Task: estimate the HSE result for α-ZnP2O6 in C2/c.
Answer: calculated direct band gap 7.19 eV

Task: estimate the r²SCAN result for Al₄BaSe₇ in Pc, No. 7.
Answer: mass per unit volume 4.12 g/cm^3, decomposition energy ΔEd (compound minus competing phases) 16 meV per atom and cohesive energy (E_coh) 4.14 eV per atom

Q: What does G0W0 with spin-orbit coupling give for thortveitite-type Sc2Ge2O7 in C2/m?
A: The calculated band gap Eg is 7.1 eV.

Task: estimate the r²SCAN result for Al₅Ni₂Zr in I4/mmm, No. 139.
Answer: magnetic moment 0.0 μB per atom

Task: estimate the r²SCAN result for TiFe₂Si in Fm-3m, No. 225.
Answer: magnetic moment 0.0 μB per atom

Q: What does r²SCAN give for half-Heusler PbAuSc?
A: The shear modulus is 40 GPa and the Young's modulus (Y) is 104 GPa.

Q: What does HSE give for AlAsO3 in R-3?
A: The calculated direct band gap is 6.14 eV, the mass per unit volume is 3.43 g/cm^3 and the decomposition energy ΔEd (compound minus competing phases) is -6 meV per atom.

Q: What does UppASD on a fit to orders in HSE06 give for GaAuFe₂Te₄ in I-42m, No. 121 (remark: near the ordering temperature)?
A: The maximum spin-wave frequency at room temperature is 8.8 THz.

Task: estimate the r²SCAN result for PtCa₂Si₂ in C2/m, No. 12.
Answer: magnetic moment 0.0 μB per atom

Q: What does r²SCAN give for Hf₃SiC in Cmcm, No. 63?
A: The shear modulus is 106 GPa and the Young's modulus (Y) is 265 GPa.

Task: estimate the r²SCAN+rVV10 result for Ac2MnO5 in Pnma.
Answer: shear modulus 77 GPa and Young's modulus (Y) 194 GPa

Q: What does r²SCAN give for beta-La (no spin)?
A: The shear modulus is 10.8 GPa and the Young's modulus (Y) is 28 GPa.
When La (dhcp, P63/mmc) is measured, the Young's modulus is 38 GPa. When La (α, hexagonal, P63/mmc) is measured, the shear modulus is 15 GPa.

Task: estimate the r²SCAN result for Fe₄Mn in Fmmm, No. 69.
Answer: bulk modulus 110 GPa

Task: estimate the r²SCAN+rVV10 result for palmierite-type Nb₂Ba₃O₈ in R-3m, No. 166.
Answer: magnetic moment 0.0 μB per atom

Q: What does r²SCAN give for Ga₄ZnMn₅ in P4/mmm, No. 123?
A: The mean atomic volume is 14 Å3/atom.

Task: estimate the r²SCAN+U result for Fe₂Li₂Si₃O₁₀ in P1, No. 1.
Answer: shear modulus 33 GPa and Young's modulus (Y) 84 GPa